According to r²SCAN with the gap of HSE06, with independent particles, Pt2OS (space group P-4m2) (gap: HSE06, wavelength: 218, period: 100, width: 30, height: 150) has a thin-film refractive index (n) at λ = 218 nm of 2.06 and a k (film, λ = 218 nm) of 2.10.